Q: What does DFT-PBE give for Co₂GeSi [No. 4]?
A: The formation energy is -0.38 eV per atom.